DFT results

Task: estimate the r2SCAN+SOC result for Sn substituting for Ti (14-fold site) in Ti6In2N in P4/mmm (4.17% Sn).
Answer: density of states within about 0.4 eV of the Fermi level 1.100 states/eV per atom

Q: What does r2SCAN meta-GGA give for a neutral native F interstitial in trigonal Cs2BiF6 in P-3m1, trigonal (supercell of 27 atoms) (remark: doubtful: the average over energy may be far from the value at the Fermi level itself, and can even change the other way)?
A: The density of states within about 0.4 eV of the Fermi level is 0.173 states/eV per atom.

Task: estimate the DFT (PBEsol) result for Cd substituting for Ag in tetragonal AgGa2Se4 in P-42m, tetragonal (1 in every 4 substituted).
Answer: density of states within about 0.4 eV of the Fermi level 0.383 states/eV per atom

Q: What does r2SCAN meta-GGA give for a neutral Ca-on-Y antisite in hexagonal CaYPd6 in P-6m2, hexagonal (supercell of 48 atoms)?
A: The density of states within about 0.4 eV of the Fermi level is 0.653 states/eV per atom.

Q: What does DFT (PBEsol) give for orthorhombic HfTa2SiGe in Pmc2_1, orthorhombic?
A: The density of states within about 0.4 eV of the Fermi level is 0.317 states/eV per atom, the shear modulus (Hill average) is 118.5 GPa, the Young's modulus (Hill average) is 294.9 GPa, the highest zone-centre vibration of the computed cell is 411.3 cm⁻¹, the energy of mixing from HfTa2Si2 and HfTa2Ge2 in the P4/mbm structure is 1.209 meV/atom and the Poisson's ratio (Hill average) is 0.245.

Q: What does DFT (PBEsol) give for a neutral Bi-on-Sc antisite (next to 1 As, 2 Bi and 3 Sb) in Sc4AsSb2Bi in P2/m (32-atom cell)?
A: The density of states within about 0.4 eV of the Fermi level is 0.235 states/eV per atom.

Q: What does HISS give for a neutral Ba interstitial in BaSrPt8B2 in P6/mmm (36-atom cell) (remark: doubtful: a label or description may not fit the structure that was computed)?
A: The density of states within about 0.4 eV of the Fermi level is 0.250 states/eV per atom.

Q: What does r2SCAN meta-GGA give for Te substituting for P in tetragonal Ni8In2P in P4/mmm, tetragonal (1 in every 4 substituted)?
A: The density of states within about 0.4 eV of the Fermi level is 0.783 states/eV per atom.